Calculations on Ti₅Rh (No. 12) with PBE yield a ΔH_f of -0.3 eV/atom.
With r2SCAN+rVV10, we obtain for K2LiLuF6 (Fm-3m) a density of 4.43 g/cm³, a decomposition energy ΔE_d (compound minus competing phases) of 38 meV atom⁻¹ and a cohesive energy E_c of 4.96 eV/atom.
With HSE06, we obtain for CsK₂As (No. 225) a ΔH_f of -0.3 eV/atom.
Calculations on NaLiTe (No. 62) with r2SCAN+rVV10 yield a calculated E_gap of 3.1 eV.